DFT results

formula & space group & functional & volume [Å³/atom] \\
\hline
ordered HfSi$_{0.5}$Ge$_{0.5}$ & Pmmm, no. 47 & PW91 & 19 \\